Au3K3P2 (space group R-3m), temperature: 600, doping: 19 / scattering in proportion to the density of states in PBEsol / Seebeck coefficient α at 600 K for 10¹⁹ cm⁻³ electron doping with relaxation time τ ∝ 1/DOS -335 μV/K / S (p = 10¹⁹ cm⁻³, T = 600 K, 1/τ ∝ DOS) 442 μV/K
Mg2BaSb2 (space group P-3m1), temperature: 600, doping: 19 / scattering in proportion to the density of states in r²SCAN with spin-orbit coupling / Seebeck coefficient α at 600 K for 10¹⁹ cm⁻³ electron doping with relaxation time τ ∝ 1/DOS -365 μV/K / S (p = 10¹⁹ cm⁻³, T = 600 K, 1/τ ∝ DOS) 260 μV/K